Computed values

Task: estimate the r²SCAN result for a (14-50)-oriented Bi6MoO12 surface [R-3].
Answer: valence band maximum below the vacuum level 4.78 eV

Q: What does r2SCAN, for the best-conducting or the mean polarisation give for La3MgO [Pm-3m] (remark: above a zero of ε1 at 1.40 eV that is too damped to count)?
A: The energy ħω_pl of the lowest plasma resonance (highest-conductivity or mean polarisation) is 5.52 eV.

Task: estimate the r²SCAN result for RbCu2TaSe4 [Ama2].
Answer: r2SCAN-BTE κ_l ∥ a at 300 K 0.40 W m⁻¹ K⁻¹, b-axis lattice thermal conductivity at 300 K from the Boltzmann transport equation with r2SCAN 0.22 W m⁻¹ K⁻¹, lattice thermal conductivity κ_L in the c direction at 300 K from the phonon BTE with the r2SCAN functional 0.77 W m⁻¹ K⁻¹, cutoff MFP giving half of the total lattice thermal conductivity at 300 K by the BTE with the r2SCAN meta-GGA 10.0 nm, isotopically pure average lattice thermal conductivity at 300 K (r2SCAN, BTE) 0.47 W m⁻¹ K⁻¹ and proportion of heat-carrying phonon scattering due to four-phonon interactions in an r2SCAN BTE calculation at 300 K 24.1 %

Q: What does LDA give for Hf4PdC3 [R-3m] (compare: mixture)?
A: The DFT-LDA atomic volume is 13.49 A^3/atom and the formation energy in the local density approximation is -0.907 eV per atom.